With r²SCAN, we obtain for tetragonal Ca2ScPt3Ge4 (calcium scandium platinum germanide) (P-4m2, #115) a reflectance trough wavelength of 720 nm and a reflectivity at the dip of 47 %.
With r²SCAN, we obtain for Mo2NiRh (Pmmn) a reflectance trough wavelength of 620 nm and a reflectivity at the dip of 61 %.
Calculations on tetragonal intermetallic Fe3Rh2Pd (P4/mmm, #123) with r²SCAN yield a reflectance trough wavelength of 540 nm and a reflectivity at the dip of 55 %.
With r²SCAN, we obtain for tetragonal AsLaORh (P4/nmm, #129) a reflectance trough wavelength of 460 nm and a reflectivity at the dip of 34 %.
With r2SCAN+rVV10, we obtain for orthorhombic LaSb2 (lanthanum antimonide) (Cmce, #64) a reflectance trough wavelength of 530 nm and a reflectivity at the dip of 38 %.
Calculations on cubic Hf3AuC (hafnium gold carbide) (Pm-3m, #221) with r²SCAN yield a reflectance trough wavelength of 610 nm and a reflectivity at the dip of 40 %.
Calculations on Ti3MoCo2 (P4/mmm) with r²SCAN yield a reflectance trough wavelength of 550 nm and a reflectivity at the dip of 54 %.
Calculations on orthorhombic intermetallic LaRhAl2 (Cmcm, #63) with r²SCAN yield a reflectance trough wavelength of 500 nm and a reflectivity at the dip of 46 %.